{"compound": "IrCdIn (111)", "space_group": "Pmmm", "method": "DFT-r2SCAN", "work function Φ [eV]": 4.45}
{"compound": "Ni4GaGe3", "space_group": "Cm", "system": "(010) surface, no spin", "method": "DFT-r2SCAN", "work function Φ [eV]": 4.78}
{"compound": "Li2Ag6Al (310)", "space_group": "P42/mnm", "method": "DFT-r2SCAN", "work function Φ [eV]": 3.71}
{"compound": "LuAlB4", "space_group": "Cmmm", "system": "(001) surface", "method": "r2SCAN+rVV10", "work function Φ [eV]": 3.48}
{"compound": "B20 CoGe", "space_group": "P213", "system": "(210) surface, no spin", "method": "DFT-r2SCAN", "work function Φ [eV]": 4.77}
{"compound": "Nb5GaSb2", "space_group": "I4/mcm", "system": "(112) surface", "method": "DFT-r2SCAN", "work function Φ [eV]": 3.81}
{"compound": "Bi3Te2Se2 (101)", "space_group": "C2/m", "method": "r2SCAN+rVV10", "work function Φ [eV]": 3.98}
{"compound": "Ni3Pt4Zn (116)", "space_group": "I4/mmm", "method": "DFT-r2SCAN", "work function Φ [eV]": 4.88}
{"compound": "CaMg2Rh (011)", "space_group": "Pnma", "method": "DFT-r2SCAN", "work function Φ [eV]": 2.82}
{"compound": "Mg2ReIr4B2As (110)", "space_group": "P4/mbm", "method": "DFT-r2SCAN", "work function Φ [eV]": 4.62}
{"compound": "Sc2SiP", "space_group": "Cmcm", "system": "(111) surface", "method": "r2SCAN+rVV10", "work function Φ [eV]": 4.09}
{"compound": "Ta2Al3 (40-1)", "space_group": "C2/m", "method": "DFT-r2SCAN", "work function Φ [eV]": 4.29}